Crystal, System, Functional, Remark, Result
"silanol-terminated SiO2 (α-cristobalite, (101) face) with 4.9 single ≡Si–OH sites per nm²", "Xe atom (in FXe; bonded to F, and to O of the surface) of reacted XeF2 (split into FHOXe (with OH from the slab, with no bond to the surface) and F (on Si)), surface concentration Γ = 0.61 nm⁻²", r2SCAN ΔSCF on r2SCAN+rVV10 geometries, "not checked against measurements; other products may be lower; less sure, as electrons probably drifted into a level that the hole pulls down", core-level Xe 3d5/2 binding-energy shift (relative to Xe bonded to 2 F in gaseous XeF2) -1.52 eV; final-state (screening) part of the Xe 3d5/2 shift (relative to Xe bonded to 2 F in gaseous XeF2) -0.92 eV
pristine monoclinic ZrO2(-111), "Xe atom (bonded to Zr of the surface) of reacted XeF2 (split into Xe (on Zr) and 2 × F (on Zr)), surface concentration Γ = 0.75 nm⁻²", HSE06 ΔSCF on r2SCAN+rVV10 geometries, not checked against measurements; other products may be lower, core-level Xe 3d5/2 binding-energy shift (relative to Xe bonded to 2 F in gaseous XeF2) -4.13 eV
bare monoclinic HfO2(-111), "Xe atom (bonded to Hf of the surface) of reacted XeF2 (split into Xe (on Hf) and 2 × F (on Hf)), coverage 0.76 per nm²", HSE06 ΔSCF on r2SCAN+rVV10 geometries, not checked against measurements; other products may be lower, core-level Xe 3d5/2 binding-energy shift (relative to Xe bonded to 2 F in gaseous XeF2) -4.04 eV
"Si(100)-p(2×2) (clean, buckled dimers)", "Xe atom (no bond to the surface) of reacted XeF2 (split into Xe (with no bond to the surface) and 2 × F (on Si)), surface concentration Γ = 0.85 nm⁻²", PBEsol ΔSCF on r2SCAN+rVV10 geometries, not checked against measurements; other products may be lower, core-level Xe 3d5/2 binding-energy shift (relative to Xe bonded to 2 F in gaseous XeF2) -4.21 eV
Si0.5Ge0.5(100)-2×1 with 1 ML of H (one on every dimer atom), "Xe atom (no bond to the surface) of reacted XeF2 (split into Xe (with no bond to the surface), F (on Si) and F (on Ge)), surface concentration Γ = 0.82 nm⁻²", r2SCAN ΔSCF on r2SCAN+rVV10 geometries, not checked against measurements; one random arrangement of the alloy; other products may be lower, core-level Xe 3d5/2 binding-energy shift (relative to Xe bonded to 2 F in gaseous XeF2) -4.56 eV; initial-state part of the Xe 3d5/2 shift (relative to Xe bonded to 2 F in gaseous XeF2) -3.34 eV; final-state (screening) part of the Xe 3d5/2 shift (relative to Xe bonded to 2 F in gaseous XeF2) -1.22 eV
clean TiN(100), "Xe atom (bonded to Ti of the surface) of reacted XeF2 (split into Xe (on Ti) and 2 × F (on Ti)), surface concentration Γ = 0.86 nm⁻²", r2SCAN ΔSCF on r2SCAN+rVV10 geometries, not checked against measurements; other products may be lower; the hole is probably overscreened in this small cell, "core-level Xe 3d5/2 binding-energy shift (relative to Xe bonded to 2 F in gaseous XeF2, after adding the adsorbate-free surface's work function) -5.50 eV; final-state (screening) part of the Xe 3d5/2 shift (relative to Xe bonded to 2 F in gaseous XeF2, after adding the adsorbate-free surface's work function) -1.72 eV"
Ru(0001) fully covered with fcc-site H, "Xe atom (no bond to the surface) of reacted XeF2 (split into Xe (with no bond to the surface), F (on Ru) and HF (with H from the slab, with no bond to the surface)), surface concentration Γ = 0.99 nm⁻²", RPBE ΔSCF on r2SCAN+rVV10 geometries, not checked against measurements; other products may be lower, "core-level Xe 3d5/2 binding-energy shift (relative to Xe bonded to 2 F in gaseous XeF2, after adding the adsorbate-free surface's work function) -4.80 eV"
clean RuAl(110), "Xe atom (bonded to Ru of the surface) of reacted XeF2 (split into Xe (on Ru), F (on Al) and F (on Al and Ru)), surface concentration Γ = 1.00 nm⁻²", PBEsol ΔSCF on r2SCAN+rVV10 geometries, not checked against measurements; other products may be lower, "core-level Xe 3d5/2 binding-energy shift (relative to Xe bonded to 2 F in gaseous XeF2, after adding the adsorbate-free surface's work function) -4.55 eV"
clean InP(110), "Xe atom (no bond to the surface) of reacted XeF2 (split into Xe (with no bond to the surface), F (on P) and F (on In)), surface concentration Γ = 0.68 nm⁻²", r2SCAN ΔSCF on r2SCAN+rVV10 geometries, not checked against measurements; other products may be lower, core-level Xe 3d5/2 binding-energy shift (relative to Xe bonded to 2 F in gaseous XeF2) -4.28 eV; initial-state part of the Xe 3d5/2 shift (relative to Xe bonded to 2 F in gaseous XeF2) -2.55 eV; final-state (screening) part of the Xe 3d5/2 shift (relative to Xe bonded to 2 F in gaseous XeF2) -1.73 eV
pristine Rh(111), "Xe atom (bonded to Rh of the surface) of reacted XeF2 (split into Xe (on Rh) and 2 × F (on Rh)), surface concentration Γ = 1.01 nm⁻²", RPBE ΔSCF on r2SCAN+rVV10 geometries, not checked against measurements; other products may be lower, "core-level Xe 3d5/2 binding-energy shift (relative to Xe bonded to 2 F in gaseous XeF2, after adding the adsorbate-free surface's work function) -4.62 eV"
bare W(110), "Xe atom (bonded to W of the surface) of reacted XeF2 (split into Xe (on W) and 2 × F (on W)), coverage 0.88 per nm²", PBEsol ΔSCF on r2SCAN+rVV10 geometries, not checked against measurements; other products may be lower, "core-level Xe 3d5/2 binding-energy shift (relative to Xe bonded to 2 F in gaseous XeF2, after adding the adsorbate-free surface's work function) -4.45 eV"
pristine Cu(111), "Xe atom (no bond to the surface) of reacted XeF2 (split into Xe (with no bond to the surface) and 2 × F (on Cu)), surface concentration Γ = 1.14 nm⁻²", r2SCAN ΔSCF on r2SCAN+rVV10 geometries, not checked against measurements; other products may be lower, "core-level Xe 3d5/2 binding-energy shift (relative to Xe bonded to 2 F in gaseous XeF2, after adding the adsorbate-free surface's work function) -4.73 eV; initial-state part of the Xe 3d5/2 shift (relative to Xe bonded to 2 F in gaseous XeF2, after adding the adsorbate-free surface's work function) -2.65 eV; final-state (screening) part of the Xe 3d5/2 shift (relative to Xe bonded to 2 F in gaseous XeF2, after adding the adsorbate-free surface's work function) -2.08 eV"